Ag2SiF6 (C2/m) was studied in r²SCAN, where its n-type DOS effective mass equals 0.56 m0, its conduction band effective density of states Nc at 300 K equals 1.1e+19 cm⁻³, its energy separation to the next conduction band equals 3.62 eV, its effective hole mass equals 12 m0, its density of states effective mass of holes equals 11 m0 and its effective density of states in the valence band at 300 K equals 9.2e+20 cm⁻³.
Within r²SCAN, Zr3InC (Cmcm) is found to have an absorption cross section per particle volume (C_abs/V) for a small sphere immersed in water, 400 to 700 nm of 15 μm²/μm³ and an absorption cross section per particle volume (C_abs/V) for a small sphere immersed in water, 700 to 1350 nm of 6.2 μm²/μm³.